Computed values

* CsRbK2Se6 (Cm): revPBE (remark: doubtful: it includes the strain energy of another functional's geometry) alloy formation enthalpy from the P1 parent compounds RbKSe3 and CsKSe3 -3.844 meV/atom